First-principles data

We ran DFT-PBE on the (0 1 0) surface of Ga2 In1 N3 (space group Cm) (t_film = 15.0 Å) and found that its mean nearest-neighbour (NN) spacing is 1.977 Å, its separation of the film's two opposite outermost atomic planes is 13.44 Å and its shortest nearest-neighbor distance is 1.867 Å.
When the (1 1 1) surface of cubic CeO2 (t_film = 9.5 Å) is calculated with DFT-PBE, the mean nearest-neighbour (NN) spacing is 2.341 Å, the separation of the film's two opposite outermost atomic planes is 7.803 Å and the shortest nearest-neighbor distance is 2.332 Å.
We ran DFT (r2SCAN) on the (11-20) surface of ordered In0.5Al0.5Sb (space group P3m1) (t_film = 6.7 Å) and found that its mean nearest-neighbour (NN) spacing is 2.706 Å, its separation of the film's two opposite outermost atomic planes is 5.130 Å and its shortest nearest-neighbor distance is 2.644 Å.
When the (100) surface of HfZrO4 (space group P21) (5.0 Å film) is calculated with DFT-PBEsol, the mean nearest-neighbour (NN) spacing is 1.990 Å, the separation of the film's two opposite outermost atomic planes is 4.174 Å and the shortest nearest-neighbor distance is 1.922 Å.
We ran DFT-PBEsol on the (0 1 0) surface of Mn1 Ni2 P2 Sc1 (space group Pmc2_1) (t_film = 6.9 Å) and found that its mean nearest-neighbour (NN) spacing is 2.315 Å, its separation of the film's two opposite outermost atomic planes is 5.754 Å and its shortest nearest-neighbor distance is 2.176 Å.
We ran DFT-PBEsol on the (1 0 0) surface of ordered Ta0.5Nb0.5C (space group C2/m) (t_film = 11.0 Å) and found that its mean nearest-neighbour (NN) spacing is 2.164 Å, its separation of the film's two opposite outermost atomic planes is 9.478 Å and its shortest nearest-neighbor distance is 2.070 Å.
When the (0 1 0) surface of As1 In6 P3 Sb2 (space group Cm) (t_film = 6.5 Å) is calculated with DFT-PBEsol, the mean nearest-neighbour (NN) spacing is 2.593 Å, the separation of the film's two opposite outermost atomic planes is 5.186 Å and the shortest nearest-neighbor distance is 2.516 Å.
We ran DFT-PBE on the (100) surface of PtGe2 (space group Pnnm) (8.7 Å film) and found that its mean nearest-neighbour (NN) spacing is 2.485 Å, its separation of the film's two opposite outermost atomic planes is 7.980 Å and its shortest nearest-neighbor distance is 2.460 Å.
We ran DFT-PBE on a sheet of HfZrSeS2O3 and found that its mean nearest-neighbour (NN) spacing is 2.022 Å, its thickness between the outermost atoms is 6.222 Å, its lattice constant a is 3.432 Å, its lattice parameter b is 5.061 Å, its mean nearest-neighbour (NN) separation for sulfur is 2.167 Å and its mean nearest-neighbour (NN) separation for oxygen is 1.902 Å.
When the (11-20) surface of Al2 As1 Ga2 P3 (space group R3m) (t_film = 5.9 Å) is calculated with DFT-PBE, the mean nearest-neighbour (NN) spacing is 2.373 Å, the separation of the film's two opposite outermost atomic planes is 4.563 Å and the shortest nearest-neighbor distance is 2.338 Å.
When the (0 1 0) surface of B2 Co1 Ni1 (space group Amm2) (t_film = 4.3 Å) is calculated with DFT-PBEsol, the mean nearest-neighbour (NN) spacing is 1.921 Å, the separation of the film's two opposite outermost atomic planes is 2.796 Å and the shortest nearest-neighbor distance is 1.776 Å.
We ran DFT-PBE on the (001) surface of NaHg (space group Cmcm) (5.3 Å film) and found that its mean nearest-neighbour (NN) spacing is 3.154 Å, its separation of the film's two opposite outermost atomic planes is 3.378 Å and its shortest nearest-neighbor distance is 3.045 Å.
We ran DFT-PBEsol on the (100) surface of Ga2AlPAs2 (space group I-4m2) (7.9 Å film) and found that its mean nearest-neighbour (NN) spacing is 2.389 Å, its separation of the film's two opposite outermost atomic planes is 6.524 Å and its shortest nearest-neighbor distance is 2.324 Å.
When a 2D slab of Se4 Sn1 Zr1 (space group P2/m) (2 ML) is calculated with PBE+D3(BJ), the mean nearest-neighbour (NN) spacing is 2.690 Å, the thickness between the outermost atoms is 9.311 Å and the average interlayer spacing is 6.099 Å.
We ran DFT-PBE on the (11-20) surface of MgCd2Te3 (space group P3m1) (7.0 Å film) and found that its mean nearest-neighbour (NN) spacing is 2.789 Å, its separation of the film's two opposite outermost atomic planes is 5.045 Å and its shortest nearest-neighbor distance is 2.753 Å.
We ran DFT-PBE on the (001) surface of Sr2CuO3 (space group Immm) (12.7 Å film) and found that its mean nearest-neighbour (NN) spacing is 2.151 Å, its separation of the film's two opposite outermost atomic planes is 10.23 Å and its shortest nearest-neighbor distance is 1.946 Å.